Simulation summary

Formula	Symmetry	Functional	Remark	Self-trapping energy for holes [eV]
cubic cadmium sulfide	F-43m	r2SCAN	no self-trapped carrier was found	0.00
ScAlCO	P63mc	r2SCAN	no self-trapped carrier was found	0.00